Simulation summary

## P-3m1 Sc2C(0001) on Pca21 Bi2MoO6(110)
r²SCAN+rVV10 results
shortest interfacial contact distance: 2.02 Å
interface dipole (ID): 0.23 eV

## film of niobium phosphide (101) (I41md) on zinc aluminate (110) (Fd-3m)
r²SCAN+rVV10 results
shortest interfacial contact distance: 1.95 Å
interface dipole (ID): -0.48 eV

## film of molybdenum disilicide (110) (I4/mmm) on antimony trisulfide (100) (Pnma)
r²SCAN+rVV10 results
shortest interfacial contact distance: 2.22 Å
interface dipole (ID): -0.55 eV

## Pm-3m YPd3(110) on R-3m LiRhO2(10-14)
r²SCAN+rVV10 with HSE06 band edges results
remark: this method failed a lab check: a barrier's change between two metals on one substrate
Schottky barrier height for electrons: 2.00 eV
Schottky barrier height for holes: 1.38 eV

## crystalline Ta3NbC4 on a-HfO2, interfacial oxygen 7 nm⁻²
r²SCAN with HSE06 band edges results
remark: a learned potential made the glass; doubtful
Schottky barrier height for holes: 3.877 eV

## film of AgScO2(0001) (R-3m) on boron nitride (0001) (P63/mmc)
r²SCAN+rVV10 results
interface separation energy: 0.59 J/m²
shortest interfacial contact distance: 2.45 Å
interface dipole (ID): 0.62 eV

## molybdenum disulfide (0001) (R3m)/phosphorus(010) (Cmce) junction
r²SCAN+rVV10 with HSE06 band edges results
valence band offset ΔEv (positive if lower in the substrate): -0.98 eV
conduction band offset ΔEc (positive if lower in the substrate): 0.03 eV

## Fm-3m NbN(100) on Imma Zn2SnO4(001) [spinel (100)]
r²SCAN+rVV10 with HSE06 band edges results
remark: this method failed a lab check: a barrier's change between two metals on one substrate
Schottky barrier height for electrons: -0.31 eV
Schottky barrier height for holes: 3.12 eV

## film of boron nitride (110) (F-43m) on tungsten mononitride (0001) (P-6m2)
r²SCAN+rVV10 results
remark: this method missed its lab check
zero-frequency relative permittivity of the film's bulk crystal in the out-of-plane direction: 6.94
bulk electronic dielectric constant of the film material normal to the interface: 4.47

## crystalline W3TiN4 on a-HfSiO4
DFT-r2SCAN results
remark: a learned potential made the glass
workfunction of the detached gate metal: 5.058 eV
unrelaxed W_sep: 0.491 J/m²

## W5Si3 on Si(111), with segregated P
r²SCAN with HSE06 band edges results
remark: this method failed its lab check
Schottky barrier height for electrons: 0.38 eV
Schottky barrier height for holes: 0.74 eV

## ruthenium(0001)/lithiophosphate-structured lithium phosphate (110) interface
r²SCAN+rVV10 with HSE06 band edges results
Schottky barrier height for electrons: 4.40 eV

## cadmium germanium arsenide (110) (I-42d)/cadmium silicon arsenide (110) (I-42d) junction
r²SCAN+rVV10 with dielectric-dependent hybrid r²SCAN band edges results
remark: not checked against measurements
valence band offset ΔEv (positive if lower in the substrate): 0.26 eV
conduction band offset ΔEc (positive if lower in the substrate): -0.83 eV

## dicalcium silicide (001) (Pnma)/manganese sulfide (100) (Fm-3m) junction
r²SCAN+rVV10 with HSE06 band edges results
valence band offset ΔEv (positive if lower in the substrate): 1.88 eV
conduction band offset ΔEc (positive if lower in the substrate): -0.27 eV

## barium titanate/BaHf0.5Ti0.5O3 interface, (001) orientation, at the in-plane lattice constant of BaTiO3
a dielectric-dependent hybrid with spin–orbit coupling results
remark: this method failed a lab check: barrier for electrons
conduction band offset ΔEc (positive if lower in the first layer): 0.630 eV

## Si→Ga substitution at the Er3Si5(0001)/Si(111) junction interface, 1.3×10¹⁴ per cm²
DFT-r2SCAN results
remark: a nearly equal site gives another shift; an idealized interface; this method failed its lab check
ΔE vs. main interface site (Si site, Si interior): 0.84 eV
substitutional dopant energy in the sixth silicon atomic layer from the interface, referenced to the primary interface site: 0.67 eV
E_rel (substitutional, Si atomic layer 3, main interface site = 0): 0.37 eV
energy for Si-site substitution in the second atomic layer of Si with respect to the main interfacial site: 0.00 eV
energy change on moving the impurity from the main interface site to a substitutional site in the first silicon atomic layer: 0.19 eV
energy of the interstitial configuration at the interface, measured from the primary interface site: 0.34 eV